Computed values

Within r²SCAN, Mg2SnSe4 in Fd-3m is found to have a volume of 25 Å³ per atom.